DFT results

At the optB88-vdW//rev-vdW-DF2 level, the splitting of surface-bound ZnI into adsorbed zinc and iodine atoms on Mo(110) (remark: this method puts whole depositions too far uphill; a bond is so stretched that an adsorbate may be little more than its pieces) shows an energy of reaction with all species adsorbed separately of -0.25 eV.

According to RPBE//rev-vdW-DF2, the reaction BH3* + Cl* → BH2* + HCl* on Ru(0001) (remark: not checked against measurements) has an energy of reaction with all species adsorbed separately of 1.91 eV.